Task: estimate the HSE06 + spin-orbit coupling result for Zn<sub>0.75</sub>Mg<sub>0.25</sub>O/ZnO, coherently strained to (0001)-oriented In<sub>0.3125</sub>Al<sub>0.6875</sub>N (remark: this method failed a lab check: barrier for holes).
Answer: hole barrier from the first layer into the second -0.195 eV